Calculated properties

Task: estimate the PBEsol on HSE06 geometries result for Fe_{i} in wurtzite gallium mononitride (charge +2, spin 2, about Cs symmetry, nucleus: N with 1 Fe at 1.93 Å and 4 Ga at 1.99 to 2.20 Å, 1.93 Å from the atom with the most spin).
Answer: a_iso(¹⁴N) 4.01 MHz, ¹⁴N anisotropic hyperfine constant b (A∥ = a + 2b) 0.26 MHz, e²Qq/h (¹⁴N) -0.23 MHz and site spin magnetisation (Voronoi-cell integration) 0.234 electrons

Q: What does PBEsol on HSE06 geometries give for C_{i} in beta-trisilicon tetranitride (charge 0, spin 1, about Cs symmetry, nucleus: N with 3 Si at 1.72 to 1.74 Å, 4.03 Å from the atom with the most spin, mean of 2 alike)?
A: The a_iso(¹⁴N) is 1.12 MHz, the ¹⁴N anisotropic hyperfine constant b (A∥ = a + 2b) is 0.53 MHz, the e²Qq/h (¹⁴N) is -2.10 MHz and the site spin magnetisation (Voronoi-cell integration) is 0.018 electrons.

Q: What does DD-PBE0 on HSE06 geometries give for a vacancy of N in wurtzite AlN (P63mc) (charge 0, spin 1/2, about Cs symmetry, nucleus: N with 4 Al at 1.88 to 1.90 Å, 3.59 Å from the atom with the most spin, mean of 2 alike)?
A: The a_iso(¹⁴N) is 9.11 MHz, the ¹⁴N anisotropic hyperfine constant b (A∥ = a + 2b) is 1.07 MHz, the e²Qq/h (¹⁴N) is 0.19 MHz and the site spin magnetisation (Voronoi-cell integration) is 0.024 electrons.

Task: estimate the r2SCAN on HSE06 geometries result for a vacancy of O next to a vacancy of O in Si2N2O (Cmc21) (charge +1, spin 1/2, about Cs symmetry, nucleus: N with 3 Si at 1.69 to 1.78 Å, 1.69 Å from the atom with the most spin, mean of 2 alike) (remark: this charge is never the stable one; in a test radical the isotropic part was over 25% off the all-electron value).
Answer: a_iso(¹⁴N) 14.3 MHz and ¹⁴N anisotropic hyperfine constant b (A∥ = a + 2b) 3.24 MHz